We ran r2SCAN+rVV10 on SiPh(OMe)3 adsorbed on Mo(110), with half a layer of O in threefold hollows (2×1) (molecularly adsorbed at 0.55 per nm²) and found that its surface deformation energy is 0.14 eV, its deformation energy of the adsorbate is 0.25 eV, its adsorbate-surface interaction energy E$_{int}$ at the adsorbed geometry is -2.11 eV and its nonlocal dispersion contribution to the adsorption energy is -0.87 eV.
When the gas-phase reaction Hf(NMe2)4(PH3) → Hf(NMe2)4 + PH3 is calculated with r2SCAN-D4//PBE0-D3(BJ) (remark: not checked against measurements), the bond dissociation enthalpy at 298 K is 17.6 kJ/mol.